DFT results

[rev-vdW-DF2] Q³ α-cristobalite SiO₂(101) surface (4.9 SiOH nm⁻²), band of the umbrella of CH3 bonded to Si (3 modes per cell) at the reacting site before the step O-SiMe3* + AlMe2(OiPr) → O-AlMe(OiPr)* + SiMe4 (earlier: SiMe3(NMe2) binds at O-H and loses NMe2 as HNMe2), simulation cell of 1.6 nm² (remark: not checked against measurements): integrated IR absorption intensity per cell, polarised along the surface normal = 16 km/mol
[rev-vdW-DF2] reaction Ru(C6H6)(tmm)* + O* → Ru(cyclo[CCHCHCHCHCH])(tmm)* + OH* on Ru(0001) precovered with 10.1 O per nm², 1.59 nm² cell, tmm: trimethylenemethane (remark: this method missed its lab check on clean surfaces' barriers; only an estimate, as no saddle converged): Ea relative to separately adsorbed reactants = 1.21 eV
[HSE06] near-interface oxygen vacancy at the Al₂O₃/In₀.₅Ga₀.₅As(001) interface with cation termination, 2.0 Å into the amorphous Al2O3 from interface 1, the upper cation-terminated (001) face of In0.5Ga0.5As against Al2O3, total charge +2, reaction: H in the O vacancy + H on a nearby anion → the vacancy + H2 (remark: one path at one site in one model; not checked against measurements): forward activation energy = 1.59 eV, reverse barrier = 0.95 eV, energy of the final state relative to the initial state = 0.65 eV
[r²SCAN] Cu (space group Fm3̄m), Al-Co complex formed by replacing two Cu atoms with one Al and one Co, 108-atom host supercell (remark: not checked against measurements; a lower filling of the d orbitals may be missing; only an order of magnitude, with no vibrational entropy): log₁₀ Keq for the pairing reaction X + Y ⇌ XY at 100 °C (dilute limit, concentrations normalized per host atom) = 1.9, log₁₀ Keq for the pairing reaction X + Y ⇌ XY at 400 °C (dilute limit, concentrations normalized per host atom) = 1.8